First-principles data

B3LYP-D4/C-PCM gives cleavage of the Ti–N bond in TiF3-NHTi(OH)3 by HO2⁻ in aqueous solution, the O-O bond of the attacking HO2⁻ staying whole, TiF3-NHTi(OH)3 modelling oxidized Ti nitride surfaces (3 additional explicit H₂O, etchant at 1 mol L⁻¹, path starting with binding of the new group at the metal center) (remark: this method missed its lab check; the metal has fewer neighbors than in many solids, so may react far more easily than its film; the metal may hold too few waters; ωB97M-V's barriers on metals are below measured ones; forms with a further bridge, which can be much lower, were left out) a ΔG at 25 °C from the lower to the upper of the two points defining the ωB97M-V barrier of 12.9 kJ mol⁻¹.